Computed values

Formula, Space group, Theory, Result
RbRhSn3, P6_3/mmc, r2SCAN+rVV10, rigidity modulus 38 GPa; modulus of elasticity 92 GPa
MnRuH3, R-3c, r2SCAN, calculated VBM–CBM gap 0.00 eV
CdAu2HfO4, P2/m, HSE06+D3, formation energy per atom -1.52 eV/atom
silver ferrite, I-4m2, r2SCAN+U, maximum local magnetic moment 3.71 Bohr magnetons; magnetization 0.00 T; magnetic energy difference ΔE = E_other − E_FM (lowest-energy other order) -240.9 meV per magnetic atom